Simulation summary

Crystal & Space group & Method & Result \\
\hline
RhZn3As3 & Pca21 & r2SCAN+rVV10 & density 7.00 g/cm^3; decomposition energy ΔEd (compound minus competing phases) 183 meV atom⁻¹; cohesive energy 3.03 eV atom⁻¹; DOS(EF) 0.18 per eV per atom \\
La₂NiS₆Sn & Pmn2₁ & r2SCAN+rVV10 & density 5.20 g/cm^3; decomposition energy ΔEd (compound minus competing phases) 55 meV atom⁻¹; cohesive energy 5.03 eV atom⁻¹ \\